{"formula": "alpha-Al2O3", "case": "yttrium substituting for aluminum neighboring silicon substituting for aluminum, charge 0, spin 1/2, about C3 symmetry, nucleus: O with 2 Al at 1.77 to 1.79 Å and 1 Y at 2.17 Å, 2.35 Å from the atom with the most spin, mean of 3 alike", "xc": "PBEsol on HSE06 geometries", "remark": "this charge is never the stable one", "isotropic ¹⁷O hyperfine constant A_iso [MHz]": -75.1, "electron–nuclear dipolar coupling constant T for ¹⁷O (A∥ = A_iso + 2T) [MHz]": -15.2, "eQV_zz/h at the ¹⁷O nucleus [MHz]": -2.88, "∫(ρ↑ − ρ↓) dV over the atom's Voronoi cell [electrons]": 0.108}
{"formula": "elementary step SiH4* → SiH3* + H* on F-covered Ru(0001) with 11.8 preadsorbed F atoms per nm²", "case": "1.02 nm² surface supercell", "xc": "rev-vdW-DF2", "remark": "this method missed its lab check on clean surfaces' barriers; the barrier may be too high, as the path starts above the reactants' lowest state; the layer rearranges into a higher form than its reference, and a lower one may exist; a lower path, on which other bonds change too, may exist; the barrier may be too low, as DFT didn't follow the whole path; any barrier to entering the layer is left out", "TS energy vs. gas-phase reactant [eV]": -0.08}
{"formula": "amorphous In2O3", "case": "In atom (bonded to 6 O at 2.10 to 2.29 Å) (the higher in coupling of 2 such), melt-quench model no. 7, without defects", "xc": "LAK on r2SCAN geometries", "remark": "such values missed their lab check, which had only other elements; a learned potential made the glass", "¹¹⁵In nuclear quadrupole coupling constant (C_Q) [MHz]": 257}
{"formula": "amorphous In-Ga oxide (In:Ga = 1:2)", "case": "Ga atom (bonded to 4 O; 3.20 Å from the defect) at an O vacancy holding one H (charge +1; as H on metal; the missing O was bonded to 3 Ga; nearest metals Ga at 1.9 Å, Ga at 2.3 Å, Ga at 2.7 Å, Ga at 2.9 Å and Ga at 2.9 Å)", "xc": "r2SCAN", "remark": "such values missed their lab check; a learned potential made the glass", "⁷¹Ga C_Q [MHz]": -20.1, "electric field gradient asymmetry parameter": 0.42}
{"formula": "V_N + H near the Al2O3/GaN(0001) interface", "case": "d = 4.1 Å into GaN, interface 1: Ga-polar GaN(0001)/Al2O3", "xc": "HSE06", "remark": "one site in one model; the passivant doesn't stay bonded at the defect; its depth differs with its charge; this method missed its lab check", "isotropic 69Ga hyperfine parameter at the most spin-polarized atom in charge state +3 [MHz]": 280.6}
{"formula": "gas-phase addition WO2Cl2 + SiH3N(CH3)2 → WO(N(CH3)2)(SiH3O)Cl2", "xc": "transition-state theory with Eckart tunneling on PW6B95-D3(BJ)//ωB97X-D3(BJ)", "remark": "not checked against measurements; overstated, as the saddle lies below the reactants; may be far slower at low pressure", "common logarithm of the high-pressure limiting rate coefficient in cm³ molecule⁻¹ s⁻¹ at 100 °C": -14.6, "common logarithm of the high-pressure limiting rate coefficient in cm³ molecule⁻¹ s⁻¹ at 200 °C": -15.0, "common logarithm of the high-pressure limiting rate coefficient in cm³ molecule⁻¹ s⁻¹ at 300 °C": -15.3, "common logarithm of the high-pressure limiting rate coefficient in cm³ molecule⁻¹ s⁻¹ at 400 °C": -15.4}
{"formula": "quartz (SiO2)", "sg": "No. 154", "case": "hydrogen interstitial neighboring tin substituting for silicon, net magnetization 0 μB (q = +1), 1 μB (q = 0)", "xc": "r2SCAN", "remark": "other motions may carry the capture; such barriers missed their lab check, and real ones can be far lower", "Marcus-theory energy barrier to electron capture, initial charge +1 [eV]": 0.26}
{"formula": "amorphous In-Ga oxide (In:Ga = 2:1)", "case": "Ga atom (bonded to 4 O; 3.65 Å from the defect) at interstitial H (charge +1; as a hydroxyl; nearest metals In at 2.6 Å, Ga at 2.6 Å, In at 2.7 Å, In at 2.8 Å and In at 3.5 Å)", "xc": "r2SCAN", "remark": "such values missed their lab check; a learned potential made the glass", "⁷¹Ga C_Q [MHz]": -16.9, "electric field gradient asymmetry parameter": 0.82}
{"formula": "an O vacancy with added F near the interface of SiO2 on the polar faces of 4H-SiC", "case": "3.1 Å into the amorphous SiO2 from interface 1, the Si face, (0001), of 4H-SiC against SiO2", "xc": "HSE06", "remark": "one site in one model; shallow levels aren't counted", "thermodynamically stable charge state with EF at the 4H-SiC valence band maximum [e]": 1, "thermodynamically stable charge state with the Fermi level at the 4H-SiC CBM [e]": -1}
{"formula": "β-Si3N4", "sg": "No. 176", "case": "carbon substituting for silicon neighboring carbon substituting for silicon, overall spin moment 1 μB when the defect charge is +1, 0 μB when it is 0, metastable arrangement when it is +1", "xc": "r2SCAN", "remark": "the pair isn't bound at some charges; from an extrapolated curve; such values missed their lab check", "energy released on relaxing charge state +1 from the equilibrium geometry of charge state 0 to its own [eV]": 0.57, "electron–phonon coupling strength (Huang–Rhys factor) in charge state +1, from the geometry of charge state 0": 8.3}
{"formula": "elementary step RhCl2* → RhCl* + Cl* on P-covered Rh(211) with 3.7 preadsorbed P atoms per nm²", "case": "1.07 nm² surface supercell", "xc": "harmonic transition-state theory on RPBE//rev-vdW-DF2", "log10(kf/s⁻¹) at 200 °C": 12.0, "log10(kf/s⁻¹) at 300 °C": 12.1, "log10(kf/s⁻¹) at 400 °C": 12.1, "log10 of the backward rate constant in site⁻¹ s⁻¹ at 300 °C and unit coverages": 7.0}
{"formula": "4H-SiC", "sg": "P63mc", "case": "Al on Si's site next to F on C's site, in its lowest form at each charge", "xc": "DD-r2SCAN", "remark": "not checked against measurements", "defect relaxation volume for q = 0 [Å^3]": 7.0, "slope of the defect formation energy versus biaxial strain in the (001) plane (tensile positive) for charge state 0 [meV/%]": -78, "dE_f/dε for uniaxial stress ∥ [100] (ε > 0 in tension, q = 0, min. over orientations) [meV/%]": -79, "dE_f/dε for uniaxial stress ∥ [100] (ε > 0 in tension, q = 0, max. over orientations) [meV/%]": 65}
{"formula": "ZrHfO4", "sg": "No. 7", "case": "tungsten substituting for hafnium neighboring magnesium substituting for hafnium, chemically ordered alloy, most stable configuration at every charge state", "xc": "HSE06", "remark": "the supercell may bias an open shell's anisotropy; not checked against measurements", "linear strain dependence of the formation energy under in-plane biaxial tension on (001), defect charge -2, Fermi level pinned at the valence band edge [meV/%]": 28, "linear coefficient of E_f(ε) for uniaxial stress in the [100] direction, ε > 0 in tension, charge state -2, εF at the VBM [meV/%]": 54}
{"formula": "TiN", "sg": "Fm-3m", "case": "cleavage through a sheet of Ru on Ti sites in the (100) plane, 2.79 Ru per nm² or 1 per 4 primitive cells of the plane, neutral cell, cut between atomic planes 2.12 Å apart, with Ti and N outermost on both sides", "xc": "r2SCAN+rVV10 on r2SCAN geometries", "remark": "not checked against measurements; may depend on the slab's thickness", "relaxed ΔW_sep per Ru atom (bulk-to-surface E_seg, negative if embrittling) [eV]": -0.48, "change in relaxed work of separation ΔW_sep/W_sep,0 relative to the pure crystal [%]": -6.0, "energy per unit cross-sectional area to cleave into two relaxed surfaces [J/m2]": 3.36}
{"formula": "Hf on W's site in amorphous Ni55W45", "case": "mean over sites", "xc": "r2SCAN", "remark": "this method missed its lab check; a learned potential made the glass; only 1 site gave a value; sites were chosen for an easy hop of the host's atom", "vacancy-mechanism activation energy referenced to W self-diffusion, ΔEm − Eb with Eb positive for attraction [eV]": -0.97}
{"formula": "AlN", "case": "silicon substituting for aluminum neighboring germanium substituting for aluminum, charge +1, spin 1/2, about Cs symmetry, nucleus: N with 1 Si at 1.72 Å, 2 Al at 1.89 Å and 1 Ge at 2.24 Å, 2.24 Å from the atom with the most spin", "xc": "r2SCAN on HSE06 geometries", "remark": "this charge is never the stable one; in a test radical the isotropic part was over 25% off the all-electron value", "isotropic hyperfine parameter A_iso of ¹⁴N [MHz]": 101, "¹⁴N anisotropic hyperfine constant b (A∥ = a + 2b) [MHz]": 10.4}